Simulation summary

| Formula | Symmetry | Method | Remark | Net magnetic moment [μB/atom] |
|---|---|---|---|---|
| NiPdF$_4$ | #4 | r2SCAN+U | - | 0.0 |
| TlAuSe2 | P4/mbm | r2SCAN+rVV10 | - | 0.0 |
| Rh$_3$F$_4$ | #147 | r²SCAN | the magnetic order is undecided | 0.1 |
| Ba$_2$Ni$_2$O$_5$ | #155 | r2SCAN+U | - | 0.0 |
| CoMo$_2$S$_4$ | #12 | r²SCAN | - | 0.0 |
| VCoPd | #107 | r²SCAN | - | 0.2 |
| GaZr$_3$N$_5$ | #36 | r²SCAN | - | 0.0 |
| Y$_2$Ti$_3$Mo$_5$O$_{24}$ | #1 | r2SCAN+rVV10 | - | 0.0 |